{"formula": "Pd7CuAs2", "sg": "I4/mmm", "xc": "r²SCAN", "atomic volume [Å³/atom]": 15.7}
{"formula": "Pb6TeSe3Br4", "sg": "P1", "xc": "PBEsol", "atomic volume [Å³/atom]": 34.2}